* rhombohedral Sc4Rh2CuIn in R-3m: r2SCAN 5s-projected electron count per In site in the occupied bands 1.2, indium 5s band centre (filled states only, Fermi level at zero) -6.22 eV, 5p-projected electron count per In site in the occupied bands 2.7, indium 5p band centre (filled states only, Fermi level at zero) -2.42 eV